Calculated properties

Formula & Symmetry & System & Functional & Result \\
\hline
CaRuSn & P4/nmm & - & r2SCAN & formation energy -0.45 eV/atom \\
In$_{4}$Ga$_{3}$PAs$_{6}$ & P1 & neutral As-on-Ga antisite (site 2 of 3), periodic cell with 28 atoms & PBEsol & calculated gap between filled and empty levels 0.029 eV \\